Calculated properties

r2SCAN molecular dynamics gives the recoil ejection of AlCl2 from the surface of Cl/Al(111) at a coverage of 10.9 atoms/nm² (kick along the outward normal to the group AlCl2 as a whole, which has 2 Al-Cl bonds to the surface and whose Al lies 1.96 Å below the highest atom, 0.83 nm² cell at 0 K, one trajectory after a recoil of 3.154 eV, the departing fragment being the kicked atoms with any ligands that hung on them, less any that have broken away) a μ of the departing fragment within its integration spheres at 22.43 fs of 0.00 Bohr magnetons, a μ of the departing fragment within its integration spheres at 47.59 fs of 0.00 Bohr magnetons, a μ of the departing fragment within its integration spheres at 89.82 fs of 0.00 Bohr magnetons, a μ of the departing fragment within its integration spheres at 179.43 fs of 0.00 Bohr magnetons, a μ of the departing fragment within its integration spheres at 315.78 fs of 0.00 Bohr magnetons and a μ of the departing fragment within its integration spheres at 494.98 fs of 0.00 Bohr magnetons.
rev-vdW-DF2 gives HCl* + O* → OH* + Cl* on the mixed aluminum–ruthenium-terminated (110) surface of RuAl a stretched Cl-H bond length in the TS geometry (bond breaking) of 1.30 angstrom, a H-O bond length in the transition state (forming bond) of 2.92 angstrom, a magnitude of the imaginary vibrational wavenumber at the saddle point, slab kept rigid of 72 cm⁻¹, a net adsorbate charge at the transition state from Bader analysis of -1.17 e and a zero-point energy contribution to the forward activation barrier of 0.00 eV.
PBEsol on HSE06 geometries predicts that a Hf_Ge center in quartz-type GeO2 (charge +1, spin 1/2, about C1 symmetry, nucleus: O with 2 Ge at 1.75 Å, 2.91 Å from the atom with the most spin) has a ¹⁷O isotropic hyperfine coupling constant of -6.40 MHz, an anisotropic part b of the ¹⁷O hyperfine interaction (A∥ = a_iso + 2b) of -8.06 MHz, an e²qQ/h for ¹⁷O of -6.81 MHz and an integrated spin magnetization in the atom's Voronoi volume of 0.051 electrons.
r²SCAN predicts that an O atom (bonded to 3 In; 2.86 Å from the defect) at interstitial H (charge -1; as a hydroxyl; nearest metals In at 2.6 Å, In at 2.6 Å, In at 2.7 Å, Zn at 2.9 Å and In at 2.9 Å) in a-InZnO (In:Zn = 5:1) (remark: such values missed their lab check; a learned potential made the glass; it may ionize in a larger cell; metals trap two of the electrons, and in HSE06 such forms are almost never as stable as charge +1; includes a lasting rearrangement of the glass) has a C_Q (e²qQ/h) of ¹⁷O of 4.24 MHz and an EFG asymmetry parameter η of 0.22.
HSE06 gives vanadium on the titanium site in tetragonal SrTiO3 [I4/mcm] (net spin 0 μB at charge +1 and 1 μB at charge 0) (remark: the carrier changes its orbital on the way; depends on the cell's size; may include a distortion of the host itself; from an extrapolated curve; such barriers missed their lab check, and real ones can be far lower) a classical electron capture barrier at charge +1 from the configuration coordinate diagram of 0.01 eV.
binary-encounter-Bethe (BEB) theory on G0W0 levels//ωB97X-D3(BJ) predicts that gaseous AsOBr (name: bromooxoarsenic) (remark: not checked against measurements) has a total cross section for ionization by electron impact at 12 eV of 0.345 Å², a total cross section for ionization by electron impact at 15 eV of 1.64 Å², a total cross section for ionization by electron impact at 20 eV of 3.82 Å², a total cross section for ionization by electron impact at 30 eV of 6.68 Å², a total cross section for ionization by electron impact at 50 eV of 8.87 Å² and a total cross section for ionization by electron impact at 70 eV of 9.22 Å².
harmonic transition-state theory on optB88-vdW//rev-vdW-DF2 predicts that the dissociation of adsorbed HCOOH into CHOH* and O* on Ru(10-15) bearing 2.2 trimethylenemethane per nm² (1.35 nm² cell, tmm: trimethylenemethane) (remark: the same calculation in rev-vdW-DF2 missed its lab check on clean surfaces' barriers; the layer rearranges into a lower form than its reference; an adsorbed state may be short-lived; the layer has a lower arrangement that the search missed; counts from the reactant's rearranged layer; the search may have missed a lower arrangement of the layer) has a log10(k1/s⁻¹), forward step, T = 200 °C of 4.9, a log10(k1/s⁻¹), forward step, T = 300 °C of 6.2 and a log10(k1/s⁻¹), forward step, T = 400 °C of 7.2.
PBEsol on rescaled r2SCAN geometries predicts that a free-standing (0001) nanofilm (thickness 0.71 nm) of hexagonal WC [P-6m2] (5 atomic layers, both faces W-terminated, with 6.8 H atoms/nm² adsorbed in an ordered layer on the top face) has a density of states at the Fermi energy per conductor atom of 0.449 states/(eV atom).
HISS predicts that an As vacancy near the interface of pseudomorphic In0.5Ga0.5As on InP(001) (6.6 Å into the In0.5Ga0.5As from interface 1, at a site bonded to 2 Ga + 2 In) (remark: one site in one model; the same calculation in HSE06 missed its lab check) has an effective U for charge state +2 of -0.57 eV and an effective U for charge state +1 of 1.36 eV.
r2SCAN-D4//ωB97X-D3(BJ) gives the gas-phase dissociative ionization e⁻ + ScEt3 → ScEt2⁺ (rearranged) + C2H5 + 2 e⁻ (remark: not checked against measurements) a thermochemical threshold at 0 K of 7.90 eV.
r2SCAN+rVV10 gives a surface O atom (bonded to 2 Ti, and to Cl of the adsorbate; 0.1 Å above the adsorbate-free surface's top heavy atom) beside reacted ClF3 (split into ClF2 (on O) and F (on Ti)) on clean (101)-oriented anatase-type TiO2 surface (coverage 0.86 per nm²) (remark: other products may be lower) a minimum bond distance r_min(O–Ti) of 1.96 angstrom, a longest O–Ti bond of 2.03 angstrom and an O–Cl(ads) bond length of 1.80 angstrom.
HSE06 predicts that a Ta_Hf center in ordered Hf0.5Zr0.5O2 [Pc] (polar orthorhombic phase, Hf and Zr in alternate (001) planes, charge -1, spin 1, about C1 symmetry, nucleus: O with 2 Zr at 2.12 to 2.25 Å, 1 Hf at 2.16 Å and 1 Ta at 2.17 Å, 2.17 Å from the atom with the most spin) has a principal component of A(¹⁷O) with the smallest absolute value of 0.36 MHz, a ¹⁷O principal hyperfine coupling constant (middle by magnitude) of -3.77 MHz, a ¹⁷O HFC principal value Aii (greatest in magnitude) of 4.94 MHz and a core-polarisation term of the isotropic ¹⁷O HFCC of 1.58 MHz.
r²SCAN predicts that an Al_Ga center in monoclinic Ga2O3 (charge 0, at a 6-fold site of Ga, Cs symmetry, atom: the defect's Al, with 6 O as neighbours) has a largest eigenvalue of the on-site force-constant matrix (all other atoms held fixed) of 19.0 eV/Å², an intermediate principal value of the onsite force-constant tensor Φii (all other atoms clamped) of 18.6 eV/Å² and a lowest eigenvalue of the single-atom Hessian (all other atoms frozen) of 14.9 eV/Å².
transition-state theory on r2SCAN+rVV10 gives the etch step *PH2 + *PH → *P + PH3(g) (PH3 forming from PH2 and a neighbouring PH; once the site has reacted with 3 HBr) on bare GaP(110) slab (1.25 nm² cell) (remark: not checked against measurements; the initial surface may have a lower form; the products lie above the transition state) a log10 of the barrier-crossing rate constant in s⁻¹ at 25 °C of -19.0, a log10 of the barrier-crossing rate constant in s⁻¹ at 250 °C of -4.9 and a log10 of the barrier-crossing rate constant in s⁻¹ at 600 °C of 2.7.
RPBE//r2SCAN+rVV10 predicts that the removal of one surface atom as SiF3(g) on initially clean, unterminated 4H-SiC(11-20) after adsorbing 14.9 nm⁻² of F (1.07 nm² cell) (remark: not checked against measurements; a rebuilt layer, which a real surface needn't reach; an upper bound) has an E_rem, lowest value among the sites found, any ligands sourced from the surface of 2.20 eV.
HSE06 on r2SCAN geometries predicts that a Ga atom (bonded to 4 O; to 5 O without the defect; 2.88 Å from the defect) at interstitial H (charge -1; as a hydroxyl; nearest metals Zn at 2.4 Å, Ga at 2.5 Å, In at 2.6 Å, Zn at 2.7 Å and Zn at 2.7 Å) in amorphous oxide with a metal composition of In:Ga:Zn = 1:4:1 (remark: such values missed their lab check; a learned potential made the glass; it may ionize in a larger cell; metals trap two of the electrons, and in HSE06 such forms are almost never as stable as charge +1) has a nuclear quadrupole coupling constant C_Q of ⁷¹Ga of -30.7 MHz.
r²SCAN predicts that Si on Zr's site next to interstitial O in monoclinic ZrO2 [P21/c] (charge -2, at a 3-fold site of O, C1 symmetry, atom: the defect's Si, with 4 O as neighbours) has a largest eigenvalue of the on-site force-constant matrix (all other atoms held fixed) of 43.3 eV/Å², an intermediate principal value of the onsite force-constant tensor Φii (all other atoms clamped) of 41.0 eV/Å² and a lowest eigenvalue of the single-atom Hessian (all other atoms frozen) of 29.9 eV/Å².
HSE06 predicts that the O interstitial near the interfaces of a ZrO2/SiO2/Si(001) gate stack (6.5 Å into the Si from interface 1, the upper (001) face of Si against SiO2, bonded to 2 Si at charge 0) (remark: one site in one model) has a net magnetic moment (spin only) in charge state 0 of 0.00 Bohr magnetons, a d_min of the O atom (bond to Si, q = 0) of 1.611 angstrom and an intrinsic atomic orbital charge, O atom, q = 0 of -0.92 e.
PBE0-D3(BJ)//ωB97X-D3(BJ) predicts that the gas-phase dissociative electron attachment e⁻ + Y(NH2)(OiPr)2 → Y(NH2)(OiPr)⁻ + OiPr (remark: not checked against measurements) has a thermochemical threshold at 0 K of 3.98 eV.
RPBE//rev-vdW-DF2 gives CH2CCH(a) → CH2C(a) + CH(a) on the platinum (111) surface (remark: the barrier may be far too high, as the top wasn't joined to the reactant; no saddle, as the path falls straight to the products) an energy barrier of the proposed pathway from the adsorbed reactant of 1.13 eV.
HSE06 ΔSCF on r2SCAN geometries gives the C_B-V_N complex in h-BN (at the measured lattice, charge -2, atom: N with 2 B at 1.44 to 1.49 Å and 1 C at 1.85 Å, 1.3 Å from the defect) (remark: such values missed their lab check) a N 1s core-level shift relative to the perfect crystal of -2.04 eV.
r2SCAN+rVV10 gives a N3≡Ga• dangling bond near the SiO2/GaN polar-face interfaces (0.7 Å into the GaN from interface 1, the Ga face, (0001), of GaN against SiO2, total charge 0, reaction: Ga• + NH3 → Ga-NH2 + H) (remark: one path at one site in one model; the released atom ends up bonded, not free; only one step of a longer route, starting from an intermediate; not checked against measurements) a forward barrier height of 1.40 eV, an energy of the transition state relative to the final state of 0.32 eV and a total-energy change from initial to final state of 1.08 eV.
B3LYP-D4/C-PCM gives the third transition state in the aqueous cleavage of the Hf-O bond of Hf(OH)3-OHf(OH)3 (a cluster model of HfO2) by HF2⁻ (3 further explicit waters, etchant at 1 mol/L, a path on which the metal first binds the new group; at this point: Hf-O breaks) a Hf-O bond distance (bond to the leaving group) of 3.124 angstrom and a magnitude of the imaginary wavenumber of 91 cm⁻¹.
PBEsol on rescaled r2SCAN geometries gives a free-standing 2.32 nm thick (0001) film of Ti [P63/mmc] (10 atomic layers) (remark: functionals differ widely on its moments) a Fermi-level DOS per atom of 1.20 states/(eV atom).
DD-PBE0 on HSE06 geometries predicts that C on O's site next to Si on Al's site in α-Al2O3 [R-3c] (charge 0, spin 1/2, about C1 symmetry, nucleus: O with 4 Al at 1.86 to 1.97 Å, 2.73 Å from the atom with the most spin) has a ¹⁷O isotropic hyperfine coupling constant of -28.8 MHz, an anisotropic part b of the ¹⁷O hyperfine interaction (A∥ = a_iso + 2b) of -5.75 MHz, an e²qQ/h for ¹⁷O of 2.36 MHz and an integrated spin magnetization in the atom's Voronoi volume of 0.039 electrons.
RPBE gives an P atom replacing Mo at the coincident-lattice interface between tetragonal MoSi2(110) and the (0001) face of Ru (one solute atom per 1.24 nm², matched at 7:19 surface cells, rotated by 4.2°, Ru strained by 1.6% and 1.3%) (remark: not checked against measurements; an idealized interface, with no sites tried inside the Ru) a solute segregation energy to the energetically preferred site from a substitutional site in bulk MoSi2 (negative if bound) of -3.17 eV.
LAK on r2SCAN geometries predicts that an O atom (neighbours Ga at 1.88 Å (which has 3 O), Zn at 1.97 Å (4 O), Zn at 2.03 Å (5 O), In at 2.20 Å (5 O); 3.29 Å from the defect) at an O vacancy holding one H (charge 0; as H on metal; the missing O was bonded to 1 In, 1 Ga and 2 Zn; nearest metals Zn at 2.0 Å, Zn at 2.0 Å, Ga at 2.5 Å, In at 2.6 Å and Ga at 3.3 Å) in a-InGaZnO4 (remark: a learned potential made the glass; this form is never the stable one in HSE06) has a s-like net spin within the atom's PAW radius of 0.006 electrons and a p contribution to the atom's net spin in its projector augmented-wave (PAW) sphere of 0.052 electrons.
optB88-vdW//rev-vdW-DF2 predicts that the reaction Ti(CH3CH(CH3)O)4* → Ti(CH3CH(CH3)O)3* + CH3CH(CH3)O* on Si-terminated C54-TiSi2(111) precovered with 2.8 CH3CH(CH3)O per nm² (1.82 nm² cell) (remark: the same calculation in rev-vdW-DF2 missed its lab check on clean surfaces' barriers; the surface itself rearranges; the search may have missed a lower arrangement of the layer) has an activation energy from the adsorbed reactant of 1.35 eV and a transition-state energy relative to the gas-phase reactant of -0.05 eV.
rev-vdW-DF2//r2SCAN+rVV10 predicts that the reaction H2O(g) → O(surface) + H2(g) on Ge(100)-(2×1):Cl (one Cl per dimer atom) with 0.8 O per nm² adsorbed (1.28 nm² cell) (remark: r2SCAN+rVV10 missed its lab check on metals; a rebuilt layer, which a real surface needn't reach) has a cumulative average reaction energy up to this coverage, starting from zero of 0.04 eV.
PBEsol on HSE06 geometries predicts that a Si dangling bond (backed by three O) with As in place of the Si (charge 0; 4.7 Å into the amorphous SiO2 from the interface at the Si face (0001) of 4H-SiC; nearest its centre are As at 0.0 Å, O at 1.7 Å and O at 1.8 Å) in a stack of SiO2 on the (0001) and (000-1) surfaces of 4H-SiC (remark: atoms' shifts narrowly missed their lab check; one small model of the interface) has an initial-state O 1s XPS shift produced by the defect at a single atomic site 1.7 Å from its center of 0.18 eV, a defect-induced chemical shift of the oxygen 1s binding energy (initial state, one atom, lower-valued of 2 environments at 1.8 Å from the defect centre) of -0.02 eV, an initial-state O 1s BE shift due to the defect for the atom with the higher of 2 distinct values 1.8 Å from its center of 0.10 eV, an initial-state O 1s XPS shift produced by the defect at a single atomic site 2.7 Å from its center of 0.09 eV, an initial-state Si 2p XPS shift produced by the defect at a single atomic site 2.9 Å from its center of -0.05 eV and an initial-state Si 2p XPS shift produced by the defect at a single atomic site 3.0 Å from its center of -0.04 eV.
PBEsol on HSE06 geometries predicts that a Ru_Ga center in wurtzite GaN (charge +2, spin 1/2, about Cs symmetry, nucleus: Ru with 4 N at 1.88 to 1.93 Å, part of the defect and with the most spin) (remark: not checked against measurements) has a CQ(¹⁰¹Ru) of 138 MHz.
harmonic transition-state theory on rev-vdW-DF2 predicts that the reaction Al(iPr-amd)(CH3)* → Al(iPr-amd)* + CH3* on Al-terminated Ni2Al3(10-11) (iPr-amd: N,N'-diisopropylacetamidinate) (remark: this method missed its lab check on barriers; a much lower path may exist) has a log10(k1/s⁻¹), forward step, T = 200 °C of 2.6, a log10(k1/s⁻¹), forward step, T = 300 °C of 4.9, a log10(k1/s⁻¹), forward step, T = 400 °C of 6.5 and a log10 of the reverse rate constant in s⁻¹ at 300 °C, per site at unit coverages of 7.0.